Compound	Case	Functional	Remark	¹¹⁵In nuclear quadrupole coupling constant (C_Q) [MHz]
amorphous InGaZnO4 of low density (4.75 g/cm³)	In atom (bonded to 5 O; 3.69 Å from the defect) at an O vacancy (charge +2; the missing O was bonded to 1 In, 1 Ga and 1 Zn; nearest metals Ga at 2.1 Å, In at 2.5 Å, Zn at 2.5 Å, In at 3.3 Å and Ga at 3.4 Å)	LAK on r²SCAN geometries	such values missed their lab check, which had only other elements; a learned potential made the glass; the sign means little, as η is near 1	-133